Calculated properties

Q: What does r²SCAN give for an O atom (bonded to 1 In and 2 Zn; 2.94 Å from the defect) at interstitial H (charge +1; as a hydroxyl; nearest metals Zn at 2.5 Å, Ga at 2.5 Å, Zn at 2.5 Å, In at 2.7 Å and In at 2.7 Å) in amorphous In-Ga-Zn-O (In:Ga:Zn = 2:1:2) (remark: not checked against measurements; a learned potential made the glass; includes a lasting rearrangement of the glass; without the cell's charged background, about 0.2 eV higher per unit of positive charge; with the core hole its sign may differ)?
A: The O 1s BE shift (initial state only) vs. mean O BE of the defect-free film is -0.15 eV and the initial-state O 1s core-level shift (CLS) from the same atom's binding energy in the pristine structure is -0.15 eV.

Q: What does LAK on r2SCAN geometries give for a Zn atom (bonded to 4 O; 3.35 Å from the defect) (the lower in coupling of 2 such) at an O vacancy (charge 0; the missing O was bonded to 2 In and 2 Zn; nearest metals In at 1.7 Å, Zn at 1.9 Å, Zn at 2.1 Å, In at 2.9 Å and Zn at 3.2 Å) in amorphous In-Zn-O with In:Zn = 1:5 (remark: such values missed their lab check; a learned potential made the glass; it may ionize in a larger cell)?
A: The ⁶⁷Zn NMR quadrupolar coupling parameter C_Q is 14.8 MHz.

Task: estimate the RPBE on r2SCAN geometries result for the recoil ejection of O from the surface of bare anatase TiO2(001) (T = 0 K, cell area A = 1.28 nm², outward recoil ⊥ surface, O bound to 3 substrate Ti atoms, height −0.92 Å relative to the topmost atom) (remark: not checked against measurements).
Answer: energy to remove a neutral O atom to infinity without relaxation 7.81 eV

Task: estimate the r²SCAN result for interstitial H next to interstitial O in bixbyite In2O3 [Ia-3] (net spin 1 μB at charge +2 and 0 μB at charge +1, in a metastable form at charge +1) (remark: the pair isn't bound at some charges; such values missed their lab check).
Answer: ħΩ (charge +2, +2/+1 configuration coordinate) 30 meV, Franck–Condon shift d_FC in charge state +1, from the geometry of charge state +2 1.08 eV, Huang–Rhys S of the final charge state +1 after a vertical transition at the geometry of charge state +2 27 and ħΩ (charge +1, +2/+1 configuration coordinate) 36 meV

Task: estimate the HSE06-D3(BJ)//r2SCAN+rVV10 result for the reaction Hf* + 4 F* + 4 CH3OH(g) → Hf(OCH3)4(g) + 4 HF(g) at the added Hf atom (originally bonded to 6 F) on HfF4(100) surface with one added formula unit of HfF4 (surface area of 1.52 nm² per cell) (remark: r2SCAN+rVV10 missed its lab check on which materials etch).
Answer: energy of the overall reaction per atom removed 3.39 eV

Q: What does r²SCAN give for wurtzite GaN alloyed with Be and Hf at 16.7% and 16.7% of the cation sites, respectively (zero stress, one Ga32Be8Hf8N48 special quasirandom structure (SQS), single-domain) (remark: the same calculation in r2SCAN+rVV10 missed its lab check)?
A: The piezoelectric coefficient d33 is 9.4 pm/V, the piezoelectric coefficient d31 is -3.7 pm/V, the piezoelectric coefficient d15 is -1.7 pm/V and the effective piezoelectric coefficient d33,f of a clamped film along c is 6.34 pm/V.

Q: What does r2SCAN+rVV10 give for initially clean Ir(100) after adsorption of 3.4 O atoms per nm² (surface area of 1.18 nm² per cell)?
A: The N_broken (back bonds, per cell) is 0.

Task: estimate the rev-vdW-DF2 result for the loss of one O atom from adsorbed CCO to the Rh(211) surface, leaving C2* and O*, at a CHC precoverage of 3.7 per nm² (in-plane cell area 1.07 nm²) (remark: not checked against measurements).
Answer: reaction energy E_rxn, non-interacting separate adsorbates 1.15 eV

Task: estimate the r2SCAN with HSE06 band edges result for copper replacing hafnium in hafnon (HfSiO4) (remark: an unsure finite-size correction; such peaks were too low in GaN; this method missed its lab check on levels).
Answer: PL band maximum ħω_max for radiative capture of a VBM hole in charge state -3 4.24 eV

Q: What does G0W0@ωB97X-D3(BJ)//ωB97X-D3(BJ) give for gaseous Ag(CO) (name: carbonylsilver) (remark: not checked against measurements)?
A: The binding energy of occupied level 1, counted from the highest, with levels of like energy grouped is 6.8 eV, the binding energy of occupied level 2, counted from the highest, with levels of like energy grouped is 11.7 eV, the binding energy of occupied level 3, counted from the highest, with levels of like energy grouped is 12.0 eV, the binding energy of occupied level 4, counted from the highest, with levels of like energy grouped is 14.3 eV, the binding energy of occupied level 5, counted from the highest, with levels of like energy grouped is 16.8 eV and the binding energy of occupied level 6, counted from the highest, with levels of like energy grouped is 19.7 eV.

Q: What does DD-PBE0 on HSE06 geometries give for technetium replacing hafnium in monoclinic HfO2 (charge -2, spin 1/2, about C1 symmetry, nucleus: Hf with 7 O at 2.00 to 2.25 Å, 3.28 Å from the atom with the most spin) (remark: hardly checked against measurements for such a metal; the isotropic part lacks core polarization)?
A: The isotropic hyperfine coupling constant of ¹⁷⁷Hf is 6.39 MHz and the ¹⁷⁷Hf dipolar HFC A_dip (A∥ = A_iso + 2A_dip) is 0.27 MHz.

Q: What does B3LYP-D4/C-PCM give for aqueous Cd(OH)(H2O)2-SH (before any attack on the bond shown by the dash)?
A: The Cd–S(leaving group) distance is 2.434 Å.

Task: estimate the PBE0-D3(BJ)/SMD//B3LYP-D4 result for Zr-O bond breaking by F⁻(aq) in ZrO2 modeled as a Zr(OH)3-OZr(OH)3 cluster (pathway with the entering group first bound to the metal, at 1 M etchant with 6 more explicit waters) (remark: this method missed its lab check; the metal has fewer neighbors than in many solids, so may react far more easily than its film; the metal may hold too few waters; ωB97M-V's barriers on metals are below measured ones; forms with a further bridge, which can be much lower, were left out).
Answer: effective activation Gibbs energy at 25 °C (maximum rise above the lowest preceding minimum, reactants included) 46.8 kJ mol⁻¹ and common logarithm of the transition-state theory (TST) rate per bond per second in 1 molar etchant at 25 °C 4.6

Task: estimate the HSE result for a pair made of lanthanum replacing zirconium and strontium replacing hafnium in HfZrO4 [Pc] (polar orthorhombic phase, Hf and Zr in alternate (001) planes, charge 0, spin 1/2, about C1 symmetry, nucleus: Zr with 8 O at 2.03 to 2.59 Å, 2.2 Å from the atom with the most spin) (remark: the defect's images may have set the spin's place; the isotropic part is numerically unsure by about 3 MHz; the isotropic part lacks core polarization).
Answer: isotropic component of the ⁹¹Zr hyperfine tensor 12.7 MHz

Q: What does r²SCAN give for interstitial Cu in Si2N2O [Cmc21] (in the lowest form on its migration path) (remark: not checked against measurements)?
A: The defect relaxation volume for q = 0 is 5.6 Å3.

Q: What does LAK with a full core hole on r2SCAN geometries give for an O atom (neighbours Ga at 1.82 Å (which has 4 O), Ga at 1.85 Å (4 O), Zn at 1.94 Å (4 O)) in low-density non-crystalline InGaZnO4 (mass density 5.24 g/cm³) (defect-free quenched configuration #7, spectral broadening 1 eV, measured ZnO peak used as the energy calibration standard) (remark: such values missed their lab check; a learned potential made the glass)?
A: The oxygen K-edge XAS onset (0.25 Mb cross-section threshold) is 532.65 eV, the O K-edge XAS intensity-weighted average energy (IWAE, 528–548 eV) is 538.59 eV, the position of the 1st of 2 absorption peaks at the O K edge is 535.9 eV and the E_peak (O K-edge XAS, 2nd of 2 peaks) is 538.1 eV.